Simulation summary

Compound & System & Functional & Remark & Energy of formation for charge state -1 [eV] \\
\hline
fluorine interstitial (F_i) in amorphous InGaZnO$_4$ & site of a twofold-coordinated fluoride anion at charge -1, F–Ga and F–Zn distances of 1.91 and 2.09 Å respectively, Fermi energy at the conduction band edge, with respect to ½F$_2$ & HSE06 (relaxed in HSE06) & a learned potential made the glass; not checked against measurements; one site in one model & -3.28 \\